{"formula": "BO* → B* + O* on Al/Ir-terminated IrAl(110)", "xc": "r2SCAN+rVV10//rev-vdW-DF2", "remark": "the same calculation in rev-vdW-DF2 missed its lab check", "energy barrier for the surface reaction from the adsorbed initial state [eV]": 1.84}
{"formula": "W", "sg": "No. 229", "case": "free-standing 1.19 nm thick (111) film, 13 monolayers", "xc": "PBEsol + non-self-consistent spin-orbit coupling on rescaled r2SCAN geometries", "DOS at EF [states/(eV atom)]": 0.656}
{"formula": "a free-standing (110) film of 2 cation layers cut from polar orthorhombic (Pmn21) HfO2", "case": "indexed on a 3.4 × 5.1 × 3.8 Å cell, bare", "xc": "r2SCAN+rVV10", "remark": "this method missed its lab check", "percentage change from bulk in the separation of cation layers 1 and 2 (labelled from the surface inwards, mean of upper and lower faces) [%]": -2.2}
{"formula": "formation of 2 H* from surface-bound H2 on the (110) facet of Mo with CO already adsorbed at an areal density of 12.5 nm⁻²", "case": "1.12 nm² surface supercell", "xc": "harmonic transition-state theory on optB88-vdW//rev-vdW-DF2", "remark": "the same calculation in rev-vdW-DF2 missed its lab check on clean surfaces' barriers", "log10 of the forward rate constant in s⁻¹ at 200 °C": -0.5, "log10 of the forward rate constant in s⁻¹ at 300 °C": 1.3, "log10 of the forward rate constant in s⁻¹ at 400 °C": 2.4, "base-10 logarithm of the per-site reverse rate constant in s⁻¹ at 300 °C and unit coverages": 4.1, "log₁₀ of the reaction probability per gas-surface collision at 300 °C, without blocking by the layer": -10.1}